1. B2Al4N3Sb3 in P3m1: rVV10 electronic DOS in a window of about ±0.4 eV centered on the Fermi energy 0.274 states/eV per atom
2. Mo3NbTe8 in P-6m2: DFT-r2SCAN electronic DOS in a window of about ±0.4 eV centered on the Fermi energy 0.265 states/eV per atom